BiC2O3 in C2/m, no. 12
functional: TPSSh
calculated energy gap: 3.3 eV

Br4Cl2Cs3Rb3 in C2, no. 5
functional: HSE12
calculated energy gap: 5.9 eV

CuLa in R-3m, no. 166
functional: r²SCAN
calculated energy gap: 0.0 eV

Mo2O3 (molybdenum(III) oxide) in R-3c, no. 167, +1.5% uniaxial strain along [11-20], other dimensions held
functional: HSE06
calculated energy gap: 0.0 eV

CuInSb in F-43m, no. 216, on the lattice of AgCuSb
functional: HSE12+SOC
calculated energy gap: 0.0 eV

ordered Hg0.5Cd0.5Se in P3m1, no. 156
functional: TASK
calculated energy gap: 0.6 eV

ordered Si0.4Ge0.6 in R3m, no. 160
functional: HSE06
calculated energy gap: 1.0 eV
experiment: Si0.4Ge0.6 (alloy, amorphous): optical gap = 1.41 eV (film, hydrogenated alloy)

AsIn5N2PSb in Cm, no. 8
functional: optB88-vdW
calculated energy gap: 0.0 eV

BeO (beryllium oxide) in P6_3/m, no. 176
functional: DD-RSH-CAM
calculated energy gap: 10.7 eV
experiment: BeO (P63mc): band gap = 10.59 eV (ground-state structure, not zinc-blende)

MoNiTi2 in Fm-3m, no. 225
functional: HSE06
calculated energy gap: 0.0 eV

Cd6MgS7 in R3m
functional: r2SCAN0
calculated energy gap: 3.3 eV

ordered Sc0.75In0.25N in Pmmm, no. 47, +2.4% biaxial strain in the (010) plane, other dimensions held
functional: HSE12
calculated energy gap: 2.1 eV

GeLu2MgO6 in R3, no. 146, +2.4% biaxial strain in the (0001) plane
functional: r²SCAN
calculated energy gap: 4.5 eV

Gd3In3PdRh5 in Imm2, no. 44
functional: r²SCAN
calculated energy gap: 0.0 eV

Cd3LiO4Rb in Cm, no. 8, +0.5% uniaxial strain along [010]
functional: GW (G0W0 from HSE06)
calculated energy gap: 2.3 eV

RbMgAs3O6 in R3
functional: PBEsol+D3
calculated energy gap: 3.6 eV

CdZn4Te5 in R3m
functional: r2SCAN+SOC
calculated energy gap: 1.2 eV

Cl6MnPt in R-3, no. 148
functional: HSE06
remark: doubtful: two programs disagree under PBEsol
calculated energy gap: 2.8 eV

stannite copper zinc germanium sulfide
functional: HLE17
calculated energy gap: 1.1 eV
experiment: band gap = 2.25 eV (stannite, 300 K, direct)

Cl6CsSbZn in P312, no. 149
functional: HSE06
calculated energy gap: 4.2 eV

NaInI4 (sodium tetraiodoindate) in I-4, no. 82
functional: PBE0
calculated energy gap: 4.6 eV

CaH6IrNa in F-43m, no. 216
functional: DSH
remark: doubtful: the k-points may have missed a band edge, or a crossing of bands
calculated energy gap: 6.2 eV

Ni2Ti in Fd-3m, no. 227
functional: GGA-PBEsol
calculated energy gap: 0.0 eV

CoSn3Y2 in Cm, no. 8
functional: HSE06
calculated energy gap: 0.0 eV